Calculated properties

* B5PAs2Sb2 [Imm2], (010) surface, 6.9 Å film: MS-PBEl (remark: doubtful: it includes the strain energy of another functional's geometry) surface energy per unit area 1.3 J/m²
* InRhO<sub>3</sub> perovskite(001) slab, 10.5 Å thick film: HSE03 (remark: doubtful: it includes the strain energy of another functional's geometry) surface energy per unit area 1.6 J/m²
* VPd<sub>3</sub>(0001) slab [P6<sub>3</sub>/mmc], 8.8 Å thick film: HSE06 (remark: doubtful: it includes the strain energy of another functional's geometry) surface energy per unit area 1.2 J/m²
* Pt<sub>5</sub>Au(110) slab [P4/mmm], 9.9 Å thick film: r2SCAN surface energy per unit area 1.9 J/m²